First-principles data

HSE06 gives a (100)-oriented surface of tantalum vanadium carbide (Ta3V2C5) in C2/m (film 4.4 angstroms in thickness) (remark: doubtful: it includes the strain energy of another functional's geometry) a specific surface energy of 3.74 J/m².
PBEsol predicts that a substitutional Sb impurity at the Si site in LiGaSi2O6 clinopyroxene in C2/c (1-in-8 replacement) has a total spin magnetic moment of the cell of 1 Bohr magnetons and a largest atomic spin magnetic moment of 0.184 Bohr magnetons.
PBEsol predicts that a (100)-oriented surface of Co-Pt-Cu compound CoPt2Cu in I4/mmm (film 3.8 angstroms in thickness) has a density of electronic states g(E) within roughly 0.2 eV on either side of the Fermi level of 1.131 states/eV per atom, a spin polarization around the Fermi energy of -61.81 % and a largest atomic spin magnetic moment of 1.954 Bohr magnetons.
HSE06 gives a substitutional Li impurity at the Cu site in Cu3Ge (tricopper germanide) in P63/mmc (1-in-18 replacement) a density of electronic states g(E) within roughly 0.4 eV on either side of the Fermi level of 0.218 states/eV per atom.
r2SCAN predicts that a (010)-oriented surface of Fe-Pt-Cu compound FePt3Cu2 in Cmmm (film 17.5 angstroms in thickness) has a calculated band gap of 0.00 eV.
HSE06 predicts that Ir substituting for Al in L12 TiAl3 in Pm-3m (1 in 24) has a substitution energy of -2.66 eV.
r2SCAN predicts that the Ta-Nb-Ru compound Ta2Nb3Ru in Cmmm has a volume of 17.2 Å3/atom.
PBEsol gives BaAg2SiSe2Te2 in Fmm2 (remark: doubtful: the gap is so narrow that the bands may be inverted) an orientationally averaged effective hole mass (harmonic average) of 0.346 m₀.
PET-MAD-S 1.6 (machine-learned potential) predicts that a substitutional I impurity at the Te site (site 1 of 2) in Cd7S2Se3Te2 in Cm (1-in-6 replacement) has a substitution energy of 0.04 eV.
BLYP gives a (100)-oriented surface of Ni-Au-Zn compound Ni2AuZn in I-4m2 (film 5.6 angstroms in thickness) (remark: doubtful) a WF of 4.34 eV.
PBEsol predicts that ScAuAg in P4/mmm has a density of electronic states g(E) within roughly 0.2 eV on either side of the Fermi level of 0.357 states/eV per atom, a VRH shear modulus G of 50.03 GPa, a polycrystalline Young's modulus (Hill) of 132.0 GPa, a single-crystal elastic constant C11 of 149.8 GPa, a single-crystal elastic constant C12 of 114.9 GPa and a single-crystal elastic constant C13 of 87.79 GPa.
r2SCAN gives the Y-Rh-Ga compound Y2RhGa6 in P-3 a lattice parameter along the a axis of 5.778 Å and a lattice parameter c of 5.672 Å.
PBEsol predicts that tantalum chromium gallium carbide (TaCrGaC) in P-3m1 has a calculated band gap of 0.00 eV.
r2SCAN+rVV10 gives Fe substituting for Ni in PtPd4Ni4 in I4/mmm (1 in 12) a density of electronic states g(E) within roughly 0.4 eV on either side of the Fermi level of 0.947 states/eV per atom, a spin polarization around the Fermi energy of -69.20 %, a total spin magnetic moment of the cell of 18.58 Bohr magnetons and a largest atomic spin magnetic moment of 3.453 Bohr magnetons.
HISS gives a (010)-oriented surface of Ga2SeTe2 in Cc (film 10.5 angstroms in thickness) an E_vac − E_CBM of 4.20 eV.
LAK gives rock-salt MgSe in Fm-3m a volume of 20.8 Å3/atom.
r2SCAN predicts that the (110) surface of MgLa2Zn in P4/mmm (5.3 Å film) has a density of electronic states g(E) within roughly 0.2 eV on either side of the Fermi level of 0.846 states/eV per atom.
HSE06 predicts that a substitutional Ge impurity at the Ga site in Y-Pd-Ga compound Y2PdGa in P4/mmm (1-in-8 replacement) has a density of electronic states g(E) within roughly 0.4 eV on either side of the Fermi level of 0.442 states/eV per atom.
v2-sregTM predicts that Sr2CuO2F2 in Fmmm has a density of electronic states g(E) within roughly 0.4 eV on either side of the Fermi level of 0.111 states/eV per atom.
PBEsol predicts that strontium lanthanum yttrium oxide (Sr2LaYO8) in Cm has a bulk modulus of 76 GPa.
SevenNet-0 (machine-learned potential) predicts that NbC (niobium(IV) carbide) in Amm2 has a bulk modulus of 245 GPa. Experiment gives NbC (Fm-3m) a bulk modulus of 307 GPa (initial value from lattice parameter compression, shock-based marker pressure scale, high-pressure X-ray diffraction).
PBEsol predicts that scandium zirconium nitride (Sc4ZrN4) in I4/m (remark: without LO-TO splitting) has a highest-frequency Γ mode without LO–TO splitting of 545 cm⁻¹.
PBEsol gives the Co-Ag-Cu compound CoAg2Cu3 in P-3m1 a lowest zone-centre optic mode frequency (negative when imaginary) of 48.65 cm⁻¹.
PBEsol+DMFT gives a substitutional Si impurity at the Pt site in L12 PtNi3 in Pm-3m (1-in-8 replacement) a maximum dynamically screened moment of a d shell in the paramagnetic state of 0.309 Bohr magnetons and a maximum instantaneous local moment of a d shell of 1.056 Bohr magnetons.